Relaxed structures from a DFT study of Mg on Zr's site next to N on O's site in ZrO2 (P21/c); on the O site with 3 Zr at a mean 2.09 Å

They can include metastable forms, forms that only their symmetry keeps from distorting, and reference structures, such as a clean host or a free molecule. Many lattices were held, and may come from another functional. Learned potentials proposed many of the starting structures, and made any amorphous part.

A supercell with the defect (1 Mg, 1 N, 95 O and 47 Zr atoms, net moment 1 μB), relaxed in HSE06:
144
Lattice="-4.2917 -10.4497 -5.2508 4.2917 -10.4497 5.2508 -11.1685 5.2249 5.2802" pbc="T T T"
Zr -3.397 -10.221 -3.748
O -4.953 -9.125 -2.736
O -4.49 -11.804 -2.462
O -4.504 -6.587 -2.505
O -2.603 -14.77 -1.839
O -7.762 -9.555 -1.848
O -2.618 -9.542 -1.847
O -2.653 -4.374 -1.834
Zr -6.06 -10.664 -1.523
Zr -6.076 -5.471 -1.529
Zr -3.802 -13.293 -1.07
Zr -8.973 -8.073 -1.087
Zr -3.816 -8.064 -1.099
O -2.101 -17.365 -0.771
O -7.263 -12.149 -0.788
O -2.118 -12.147 -0.774
O -12.458 -6.91 -0.756
O -7.278 -6.925 -0.759
O -2.107 -6.944 -0.784
O -0.17 -19.566 -0.072
O -5.38 -14.408 -0.116
O -0.217 -14.378 -0.126
O -10.54 -9.179 -0.104
O -5.388 -9.18 -0.121
O -0.239 -9.153 -0.124
O -10.52 -3.959 -0.104
O -5.37 -3.958 -0.131
O -0.257 -3.948 -0.119
O -4.941 -11.719 0.143
O -10.098 -6.506 0.148
O -4.93 -6.485 0.129
O 0.118 -1.3 0.143
O -2.992 -3.397 0.665
O -3.045 -13.973 0.796
O -8.187 -8.759 0.777
O -3.063 -8.724 0.801
O -13.304 -3.543 0.807
O -8.176 -3.543 0.791
Zr -1.319 -18.079 1.093
Zr -6.504 -12.841 1.115
Zr -1.36 -12.819 1.1
Zr -11.668 -7.613 1.128
Zr -6.49 -7.61 1.114
Zr -1.35 -7.607 1.096
Zr -11.634 -2.394 1.129
Zr -6.49 -2.39 1.116
Zr -1.247 -2.439 1.199
Zr -4.251 -15.464 1.54
Zr 0.927 -15.464 1.514
Zr -4.266 -10.225 1.533
Zr -9.399 -5.01 1.547
Zr -4.214 -4.963 1.5
Zr 0.939 -5.022 1.52
Zr -4.232 0.211 1.521
Zr -9.404 -10.213 1.55
Zr 0.857 -10.185 1.587
O -2.585 -11.348 1.842
O -2.522 -6.078 1.813
O -2.499 -0.905 1.767
O -2.546 -16.586 1.854
O -7.705 -11.357 1.868
O -7.728 -6.191 1.916
O -12.862 -6.138 1.875
O -7.693 -0.912 1.868
O -5.808 -14.33 2.515
O -0.664 -14.335 2.495
O -10.967 -9.098 2.527
O -5.819 -9.087 2.519
O -0.697 -9.112 2.501
O -10.951 -3.895 2.531
O -5.79 -3.881 2.496
O -0.63 -3.886 2.525
O -5.807 1.341 2.515
O -5.343 -6.539 2.744
O -5.357 -17.019 2.773
O -10.502 -11.765 2.781
O -5.371 -11.785 2.772
O -0.313 -11.798 2.755
O -10.518 -6.559 2.79
O -0.212 -6.572 2.757
O -10.507 -1.356 2.782
O -5.359 -1.337 2.76
O -8.606 -14.757 3.422
O -3.47 -14.767 3.419
O -8.601 -9.478 3.415
O -3.498 -9.544 3.425
O 1.684 -9.501 3.365
O -8.597 -4.289 3.395
O -3.435 -4.272 3.359
O -8.637 0.925 3.438
O 2.229 -12.147 3.569
Zr -6.929 -15.901 3.747
Zr -6.93 -10.67 3.749
Zr -1.809 -10.662 3.748
Zr -1.764 -5.457 3.742
Zr -12.062 -10.663 3.764
Zr -12.081 -5.438 3.757
Zr -6.919 -5.442 3.751
Zr -12.081 -0.232 3.758
Zr -6.941 -0.216 3.754
Zr 0.403 -13.31 4.068
Zr 0.514 -8.081 4.149
Zr -9.822 -13.284 4.177
Zr -4.68 -13.29 4.165
Zr -9.825 -8.037 4.208
Zr -4.676 -8.044 4.157
Zr -9.819 -2.852 4.178
Zr -4.669 -2.829 4.16
Zr -9.892 2.448 4.158
O -2.978 -12.156 4.493
O -8.123 -12.134 4.503
O -2.969 -6.929 4.459
O -8.134 -1.704 4.505
O -8.192 -6.792 4.671
O -1.083 -9.19 5.138
O -6.23 -3.96 5.134
O -6.238 -9.18 5.155
O -10.931 -11.695 5.401
O -5.778 -11.723 5.402
O -0.615 -11.735 5.369
O -10.96 -6.477 5.426
O -5.77 -6.504 5.362
O -0.648 -6.492 5.395
O -10.936 -1.269 5.409
O -5.79 -1.272 5.397
O -9.021 -8.797 6.04
O -3.904 -8.742 6.046
O 1.253 -8.741 6.04
O -9.006 -3.623 6.036
O -3.893 -3.528 6.027
O -9.086 1.716 6.057
Zr -7.278 -7.658 6.398
Zr -2.194 -7.62 6.369
Zr -7.335 -2.405 6.386
Zr -5.09 -10.235 6.809
Zr -5.117 -5.014 6.812
O -8.549 -11.373 7.128
O -3.393 -6.135 7.108
O -8.556 -0.929 7.125
N -8.878 -6.581 7.529
O -6.673 -9.137 7.794
O -6.631 -3.843 7.766
O -6.233 -6.556 7.946
Mg -7.674 -5.183 9.051
